Simulation summary

Task: estimate the HSE result for Ge on Zr's site next to Ge on Zr's site in monoclinic ZrO2 (space group P21/c) (charge +1, spin 1/2, about Ci symmetry, nucleus: Zr with 7 O at 2.01 to 2.31 Å, 2.26 Å from the atom with the most spin, mean of 2 alike) (remark: the isotropic part is numerically unsure by about 3 MHz; the isotropic part lacks core polarization).
Answer: isotropic ⁹¹Zr hyperfine coupling a 2.52 MHz

Q: What does r²SCAN give for oxygen interstitial near the heterointerface of an amorphous HfO2 film on amorphous SiO2 (on the a-HfO2 side, 6.0 Å from interface 1, bonds: 2 O at charge +2, 3 Hf at charge -2) (remark: one site in one model; includes a wider rearrangement of the stack; the defect moves or rebonds away from this site; not converged with the cell's size; its depth differs with its charge; the same calculation in HSE06 missed its lab check)?
A: The transition level above valence band of amorphous HfO2 (0/-2) is 0.63 eV.

Q: What does r2SCAN on HSE06 geometries give for Cu at an interstitial site complexed with a Ga dopant on an Al site in alpha-Al2O3 (charge 0, spin 1/2, about C3 symmetry, nucleus: O with 4 Al at 1.81 to 1.99 Å, 4.33 Å from the atom with the most spin, mean of 3 alike) (remark: this charge is never the stable one; in a test radical the isotropic part was over 25% off the all-electron value)?
A: The isotropic ¹⁷O hyperfine coupling a is -7.94 MHz and the axial ¹⁷O hyperfine coupling b (A∥ = a + 2b) is -0.77 MHz.

Q: What does HSE06 on r2SCAN geometries give for an O atom (bonded to 1 In, 1 Ga and 2 Zn; 2.64 Å from the defect) at an O vacancy holding one H (charge -1; as H on metal; the missing O was bonded to 2 In and 1 Ga; nearest metals In at 1.9 Å, Ga at 1.9 Å, In at 2.4 Å, Zn at 2.6 Å and Zn at 3.3 Å) in amorphous InGaZnO_x (In/Ga/Zn molar ratio 2/1/3) (remark: such values missed their lab check; a learned potential made the glass; it may ionize in a larger cell; metals trap two of the electrons, and in HSE06 such forms are almost never as stable as charge +1; the sign means little, as η is near 1)?
A: The quadrupole coupling C_Q of ¹⁷O is -3.89 MHz.

Task: estimate the transition-state theory on ωB97M-V//r2SCAN+rVV10 result for the reaction O-Si(OMe)3* + H2O → O-Si(OH)(OMe)2* + MeOH (co-reactant's ligand exchange; following O-H* + Si(OMe)4 → O-Si(OMe)3* + MeOH; the grafted Si is bonded to one O of the surface) on OH-covered a-SiO2 with 4.1 OH nm⁻² (surface cell area 1.45 nm²) (remark: r2SCAN+rVV10 missed its lab check on barriers; a higher saddle may lie on the way; one patch of a glass that a learned potential made).
Answer: log10 of the rate of crossing the barrier in s⁻¹ (from the gas at 1 Torr, per free site, 100 °C) -8.1, log10 of the rate of crossing the barrier in s⁻¹ (from the gas at 1 Torr, per free site, 200 °C) -6.2, log10 of the rate of crossing the barrier in s⁻¹ (from the gas at 1 Torr, per free site, 300 °C) -5.0, log10 of the rate of crossing the barrier in s⁻¹ (from the gas at 1 Torr, per free site, 400 °C) -4.1, log10 of the rate constant of crossing the barrier in s⁻¹ (from the adsorbed state, 100 °C) -3.2 and log10 of the rate constant of crossing the barrier in s⁻¹ (from the adsorbed state, 200 °C) -0.2

Q: What does HSE06 ΔSCF on r2SCAN+rVV10 geometries give for a Cl atom (bonded to Zr) of intact adsorbed ZrCl4 on clean anatase TiO2(101) surface (coverage = 0.86/nm2) (remark: its lab check passed, but had no case like this)?
A: The core-level Cl 2p3/2 binding energy (from the vacuum level of the adsorbate-free surface, calibrated to one measured line) is 203.47 eV.

Task: estimate the DD-PBE0 on HSE06 geometries result for a Mg dopant on a Si site complexed with a B dopant on a Si site in 4H-SiC (space group P63mc) (4H polytype, charge -1, spin 1, on the quasi-cubic site of Si and the quasi-cubic site of Si, about C1 symmetry, nucleus: Si with 4 C at 1.87 to 1.91 Å, 1.89 Å from the atom with the most spin) (remark: the ground state is unsure).
Answer: net spin on the atom (in its Voronoi cell) 0.012 electrons

Q: What does r2SCAN+rVV10 give for tetragonal SrTiO3(001) (SrO termination), clean at the outset, after O→Br exchange of 0.8 O per nm² with 2 Br per O removed (surface unit cell of 1.21 nm²)?
A: The number of broken back bonds in the cell is 0.

Task: estimate the r²SCAN result for HfO2 (space group Pca21) (polar o-phase (b < c < a setting), uniaxial tensile stress along [010], lateral stresses relaxed).
Answer: stiffness of the softest long-wavelength acoustic wave (at 15% tensile strain) 4.4 GPa

Task: estimate the PBEsol ΔSCF on r2SCAN+rVV10 geometries result for a Ta atom (in C8H21N3Ta; bonded to 3 N, and to N of the surface) of the adsorbed product of the step N-Ta(NtBu)(NEt2)2* + NH3 → N-Ta(NtBu)(NH2)(NEt2)* + HNEt2 (earlier: Ta(NtBu)(NEt2)3 binds at N-H and loses NEt2 as HNEt2) on NH2/NH-terminated β-Si3N4(0001) with 6.0 NH2 nm⁻² and 6.0 NH nm⁻² (coverage = 0.67/nm2) (remark: not checked against measurements; the product may have lower forms; less sure for a transition metal in a compound).
Answer: core-level Ta 4f7/2 binding-energy shift (relative to Ta bonded to 4 N in gaseous Ta(NtBu)(NEt2)3) -0.45 eV

Q: What does r2SCAN ΔSCF on r2SCAN+rVV10 geometries give for a Cl atom (bonded to Si, and to Ta of the surface; one of 3 alike) of intact adsorbed SiCl4 on clean cubic TaN(100) in a distorted geometry (coverage = 0.65/nm2) (remark: its lab check passed, but had no case like this; the thin slab distorts; the surface is metastable, as it has a lower form; partly dissociated, with a bond stretched by over 18%; the slab is probably too thin, so it may be 0.4 eV off; at best metastable, as a reacted form is lower)?
A: The core-level Cl 2p3/2 binding energy (from the Fermi level, calibrated to one measured line) is 199.32 eV.

Task: estimate the r²SCAN result for Pt_Si near the interface of HfO2/SiO2 on Si0.75Ge0.25(001) strained to the lattice constant of Si (3.1 Å from interface 1 into the Si0.75Ge0.25, whose upper (001) face abuts SiO2) (remark: one site in one model).
Answer: transition level above valence band of Si0.75Ge0.25 (0/-1) 0.32 eV

Task: estimate the DD-PBE0 on HSE06 geometries result for a Ta dopant on a Ga site in ZB GaAs (charge 0, spin 1, about Td symmetry, nucleus: Ga with 4 As at 2.45 to 2.46 Å, 4.04 Å from the atom with the most spin, mean of 12 alike).
Answer: net spin on the atom (in its Voronoi cell) 0.022 electrons

Q: What does DD-r2SCAN give for a vacancy of La in rhombohedral LaAlO3 (space group R-3c) (net spin 5 μB at charge +2 and 4 μB at charge +1) (remark: such values missed their lab check)?
A: The vertical emission energy if radiative (electron capture at charge +2) is 4.38 eV and the vertical photoionization energy (hole release from charge +2) is 1.86 eV.

Task: estimate the RPBE on r2SCAN+rVV10 geometries result for single Sc atom on freestanding pristine monolayer GaSe (remark: the same calculation in r2SCAN+rVV10 missed its lab check; may not be converged; a lower state that displaces an atom of the sheet isn't counted).
Answer: binding energy (at its deepest site, against the free atom, positive if bound) 2.01 eV

Task: estimate the r2SCAN + harmonic transition-state theory result for a near-interface Si-O bond (regular, non-defective) in SiO2 on polar-face 4H-SiC, structural model 3 (0.2 Å into the amorphous SiO2 from interface 1, the Si face, (0001), of 4H-SiC against SiO2, total charge 0, reaction: Si-O + NH3 → Si-NH2 + H-O) (remark: one path at one site in one model; the bonds that change differ from those named; only H's modes are counted, with one too many at the saddle; no tunnelling; not checked against measurements).
Answer: kinetic isotope effect on the forward rate, hydrogen over deuterium (at 125 °C) 1.2, kinetic isotope effect on the forward rate, hydrogen over deuterium (at 400 °C) 1.0, kinetic isotope effect on the reverse rate, hydrogen over deuterium (at 125 °C) 1.0 and kinetic isotope effect on the reverse rate, hydrogen over deuterium (at 400 °C) 1.0

Task: estimate the DD-r2SCAN + one-dimensional multiphonon theory with HSE06 coupling result for a substitutional Te atom complexed with a substitutional Al atom in diamond cubic Si (spin magnetic moments of 0 and 1 μB in charge states +1 and 0, respectively) (remark: depends on the cell's size; from an extrapolated curve; other routes probably dominate; such values missed their lab check badly, and real capture can be far faster).
Answer: direct multiphonon capture cross-section at 300 K (electron capture at charge +1) 4e-14 cm²

Q: What does r2SCAN+rVV10 give for an S atom (in F3S; bonded to 3 F, and to N of the surface) of reacted SF6 (split into F3S (on N), F (on N) and 2 × F (on Ga)) on bare GaN(10-10) (coverage 1.01 per nm²) (remark: other products may be lower)?
A: The shortest bond length S-F is 1.56 Å, the longest bond length S-F is 1.67 Å, the bond length S-N (to the surface) is 1.84 Å and the height above the adsorbate-free surface's top heavy atom is 1.9 Å.

Task: estimate the r2SCAN on HSE06 geometries result for Li on Zn's site next to a vacancy of Zn in wurtzite ZnO (space group P63mc) (charge -1, spin 1, about C1 symmetry, nucleus: Zn with 4 O at 1.94 to 2.00 Å, 5.33 Å from the atom with the most spin) (remark: the isotropic part lacks core polarization).
Answer: isotropic ⁶⁷Zn hyperfine coupling a -8.92 MHz and axial ⁶⁷Zn hyperfine coupling b (A∥ = a + 2b) -0.88 MHz

Q: What does HSE06 on r2SCAN geometries give for a Ga atom (bonded to 4 O at 1.82 to 1.88 Å) (the higher in coupling of 2 such) in amorphous InGaZnO_x (In/Ga/Zn molar ratio 1/4/1) (sample 8, generated by quenching, no defect introduced) (remark: such values missed their lab check; a learned potential made the glass)?
A: The quadrupole coupling C_Q of ⁷¹Ga is 13.1 MHz.

Q: What does PBE0-D3(BJ)/SMD//B3LYP-D4 give for the breaking of the Ge-O bond in a cluster model of GeO, Ge(OH)-OGeOH, on reaction with HCl in the aqueous phase (with 3 extra waters treated explicitly, 1 mol L⁻¹ preassembled etchant, via an associative path other than the lowest path identified) (remark: this method missed its lab check; rough, as a constrained structure stands in for a saddle)?
A: The Gibbs energy barrier at 25 °C (largest rise from the reactants or any minimum reached first) is 28.3 kJ/mol.

Q: What does r2SCAN+rVV10 give for the band of the skeletal bend at C bonded to O and W (mixed with the skeletal bend at W bonded to five C and four Ru; the higher in wavenumber of 2 such; 5 modes per cell) at the reacting site after the step W(CO)6 → W(CO)5* + CO* on clean (0001) surface of ruthenium (1.0 nm² supercell) (remark: not checked against measurements; the product may have lower forms)?
A: The infrared intensity (per cell, field normal to the surface) is 26 km/mol.

Q: What does r²SCAN give for carbon interstitial near the heterointerface of an amorphous Al2O3 film on amorphous InGaZn4O7 (amorphous Al2O3 side of interface 2, depth 2.0 Å, bound to 1 Al and 2 O in the +2 charge state, 2 Al and 1 O in the 0 state) (remark: one site in one model; one charge is only metastable; includes a wider rearrangement of the stack; not converged with the cell's size; the same calculation in HSE06 missed its lab check)?
A: The transition level above valence band of amorphous InGaZn4O7 (+2/+1) is 3.10 eV and the transition level above valence band of amorphous InGaZn4O7 (+2/0) is 2.45 eV.

Task: estimate the DD-r2SCAN result for an Au dopant on a Hf site in ordered Hf0.5Zr0.5O2 (space group Pc) (net spin moment: 1 μB for charge -4, 0 μB for charge -5, metastable defect configuration for charge -4) (remark: one charge is never the lowest (negative U); it has rearranged away from the named sites; an unsure charge correction; the host also self-traps holes; such values missed their lab check).
Answer: vertical emission energy if radiative (hole capture at charge -5) 2.95 eV and vertical photoionization energy (hole release from charge -4) 5.18 eV

Q: What does DD-PBE0 give for fluorine substituting for oxygen in amorphous indium gallium zinc oxide (In:Ga:Zn = 1:3:2) (average over sites) (remark: a learned potential made the glass; not checked against measurements; some of its traps are shallow in r2SCAN, and may ionise in a larger cell)?
A: The transition level below conduction band (+1/-1) is 0.09 eV.

Q: What does HSE give for a vacant B site complexed with a Be dopant on a B site in c-BN (most favourable atomic arrangement for each defect charge) (remark: the pair may not be bound; not checked against measurements)?
A: The change in formation energy at a hydrostatic volume change of -1.5% (charge -2, Fermi level at the valence band top) is 178 meV, the change in formation energy at a hydrostatic volume change of +1.5% (charge -2, Fermi level at the valence band top) is -189 meV, the change in formation energy at -2% biaxial strain in the (001) plane in the most favourable orientation (charge -2, Fermi level at the valence band top) is -53 meV, the change in formation energy at +2% biaxial strain in the (001) plane in the most favourable orientation (charge -2, Fermi level at the valence band top) is -894 meV, the change in formation energy at -1% strain under uniaxial stress along [110] in the most favourable orientation (charge -2, Fermi level at the valence band top) is -65 meV and the change in formation energy at +1% strain under uniaxial stress along [110] in the most favourable orientation (charge -2, Fermi level at the valence band top) is -260 meV.

Task: estimate the RPBE//rev-vdW-DF2 result for the reaction CH3C(CH3)N* → CH3C(CH2)N* + H* on Al/Cu-terminated θ-CuAl2(101) (remark: not checked against measurements).
Answer: reaction energy (each species adsorbed separately) 0.67 eV

Q: What does r²SCAN give for F at an interstitial site in HfB2 (space group P6/mmm) (lowest-energy site, F coordinated by 3 Hf and 8 B) (remark: rough, from a coarse k-mesh)?
A: The relaxation volume is 12.4 Å³.

Task: estimate the ωB97M-V/C-PCM//B3LYP-D4 result for wet-etch acid hydrolysis of the Si-C bond of SiF3-C6H5 by H3O⁺ in water (cluster model of a low-κ film as made or after plasma) (3 extra explicit H2O, [etchant] = 1 M, associative pathway) (remark: this method missed its lab check; probably too high, as the hydronium must stay beside the bond).
Answer: Gibbs energy of the reactant complex relative to the separated reactants (25 °C) 43.0 kJ/mol, Gibbs energy of the first transition state relative to the separated reactants (Si-O forms, 25 °C) 73.4 kJ/mol, Gibbs energy of the intermediate relative to the separated reactants (adduct, 25 °C) 78.9 kJ/mol, Gibbs energy of the second transition state relative to the separated reactants (Si-C breaks and 2 H transfers, 25 °C) 158.5 kJ/mol and Gibbs energy of the product complex relative to the separated reactants (25 °C) -30.0 kJ/mol

Task: estimate the r²SCAN result for a Zn atom (bonded to 5 O; to 4 O without the defect; 3.80 Å from the defect) at an O vacancy with one H 2.5 Å away (charge -1; as H on metal; the missing O was bonded to 2 In and 2 Zn; the metals nearest to the vacant site are In at 1.6 Å, In at 1.9 Å, In at 2.5 Å, Zn at 2.5 Å and Zn at 2.8 Å) in amorphous InGaZnO_x (In/Ga/Zn molar ratio 5/1/6) (remark: such values missed their lab check; a learned potential made the glass; it may ionize in a larger cell; metals trap two of the electrons, and in HSE06 such forms are almost never as stable as charge +1; includes a lasting rearrangement of the glass).
Answer: quadrupole coupling C_Q of ⁶⁷Zn -22.2 MHz and field-gradient asymmetry η 0.33

Q: What does LAK on r2SCAN geometries give for GaP (F-43m) with Sn on 3.12% of the Ga sites (7.7×10²⁰ cm⁻³) (periodic array of neutral dopants, at the undoped r2SCAN lattice, no spin-orbit coupling) (remark: not checked against measurements)?
A: The energy of the conduction valley at L relative to the band edge (undoped host) is 0.230 eV, the change on doping in the energy of the conduction valley at L relative to the band edge is 0.009 eV, the energy of the conduction valley at Γ relative to the band edge (undoped host) is 0.665 eV and the change on doping in the energy of the conduction valley at Γ relative to the band edge is 0.013 eV.

Task: estimate the HSE result for a Se dopant on a N site in ordered Sc0.125Al0.875N (space group Cm) (chemically ordered alloy, 2a site, 4 Al neighbors, mean bond length 1.94 Å, elemental reservoirs) (remark: a lower state may be missing; not checked against measurements).
Answer: formation energy with Fermi level in mid gap 2.05 eV, most stable charge with Fermi level in mid gap 1 e and formation energy with Fermi level at valence band top (charge +1) -0.62 eV